[r²SCAN+rVV10] PdSO3 in C2/m: exfoliation energy per unit area = 18.1 meV/Å², E_exfoliation = 40 meV/atom, monolayer E_vac − E_VBM = 5.99 eV, electron affinity EEA of the free-standing monolayer = 5.24 eV, layer height h from lowest to highest nucleus = 4.21 Å
[r²SCAN+rVV10] Ag(BF4)2 in C2/m: exfoliation energy per unit area = 22.5 meV/Å², E_exfoliation = 53 meV/atom, monolayer E_vac − E_VBM = 10.35 eV, electron affinity EEA of the free-standing monolayer = 9.26 eV, monolayer total magnetic moment = 1 μB per formula unit